crystal	case	method	remark	result
silicon (100) (clean p(2×2) asymmetric-dimer starting surface, HF uptake 3.4 nm⁻²)	recoil ejection of H from the surface, H atom 0.08 Å below the topmost atom, with 1 H-Si bond to the surface, recoil along the outward surface normal, 1.18 nm² cell, 0 K	HSE06 on r²SCAN geometries	the same calculation in r2SCAN missed its lab check on differences between elements' cohesive energies	E_removal (neutral H to infinite separation, unrelaxed) 3.48 eV
hydroxylated m-HfO2 (-111) with 2.3/nm² terminal OH and 2.3/nm² bridging OH, subsequently modified by replacing OH with Cl (3.1/nm²)	recoil ejection of Hf from the surface, θ = 0° kick along the outward normal to Hf, anchored by 5 Hf-O and 2 Hf-Cl bonds, 1.83 Å below the highest atom, 1.31 nm² cell, 0 K	r²SCAN+rVV10 on r²SCAN geometries	not checked against measurements	E_removal (neutral Hf to infinite separation, unrelaxed) 24.83 eV